Calculations on the gas-phase reaction NbH3F2 + H2 → NbH4F + HF with collision-limit rate theory on CCSD(T)//ωB97X-D3(BJ) (remark: the same calculation in ωB97M-V missed its lab check on rates; no saddle was found, and the real rate may be far lower) yield a log10 of an upper bound on the rate constant in cm³ molecule⁻¹ s⁻¹ (100 °C, high-pressure limit) of -38.3, a log10 of an upper bound on the rate constant in cm³ molecule⁻¹ s⁻¹ (200 °C, high-pressure limit) of -31.7, a log10 of an upper bound on the rate constant in cm³ molecule⁻¹ s⁻¹ (300 °C, high-pressure limit) of -27.5 and a log10 of an upper bound on the rate constant in cm³ molecule⁻¹ s⁻¹ (400 °C, high-pressure limit) of -24.5.